Simulation summary

Formula	Symmetry	System	experimental value	Functional	Remark	Result
WP2	C2/m	-1.5% biaxial strain in the (001) plane	-	DFT (PBE)	-	maximum distance from P to its first-shell neighbors 2.768 Å; (001) out-of-plane strain 1.002 %
TaNbP2	Pmmn, #59	-	-	DFT (PBE)	-	heat of formation -0.6 eV atom⁻¹
NbWSSe3	P3m1, #156	-	-	optB88-vdW	-	atomic volume 21 Å³/atom
Li4GeO4	P-1, #2	(001) biaxial strain, ε = -2%	-	DFT (PBEsol)	-	unit-cell edge length a 5.032 Å; lattice parameter b 5.058 Å; c-axis lattice parameter 7.713 Å; ρ 3.178 g/cc; average distance from each atom to its closest neighbor 1.838 Å; d_min(Ge–first shell) 1.744 Å
TaSi2	Fddd, #70	-	TaSi2 (hexagonal, P6222): formation enthalpy = -28.5 kcal/mol (298 K)	MACE-MPA-0 (machine-learned potential)	-	heat of formation -0.5 eV atom⁻¹
cubic perovskite NiAgF3	Pm-3m, #221	-	-	WC	doubtful	density of states within about 0.2 eV of the Fermi energy 0.365 states/eV per atom
Na6O2ClI	P4/mmm, #123	-	-	MACE-MPA-0 (machine-learned potential)	-	single-crystal elastic constant C44 21.33 GPa
RbCdF3	Pm-3m	-	density = 4.971 g/cm³ (perovskite (cubic), 298 K, X-ray), a = 4.399 Å (cubic perovskite)	DFT-LDA	doubtful	ρ 5.237 g/cc; average distance from each atom to its closest neighbor 2.341 Å; unit-cell edge length a 4.324 Å; ⟨d⟩ from the Cd site to its 6 NNs 2.162 Å
beta-Si3N4	P63/m	+3.6% uniaxial strain along [1-100], other dimensions held	Si3N4 (amorphous): electron mass = 0.5 m_e (film, approximate value)	DFT (PBE)	doubtful	conduction-band effective mass 0.70 m0
Ti4Si3Ge	P2/m, #10	-	-	DFT (PBE)	-	density of states within about 0.2 eV of the Fermi energy 0.533 states/eV per atom
FeCoB2	I-4m2, #119	uniaxial strain ∥ [100]: -0.5%	-	PET-OMat-S (machine-learned potential)	-	atomic volume 8 Å³/atom
CdMg2O3	I-4m2, #119	-	-	HSE06@PBE	-	calculated band gap 2.9 eV